Simulation summary

SnTeO₅ (C2/c, No. 15); MACE-MPA-0 (machine-learned potential); cell volume per atom: 17 Å^3/atom
MgScRhPd (F4̄3m, No. 216); DFT-PBEsol; cell volume per atom: 16 Å^3/atom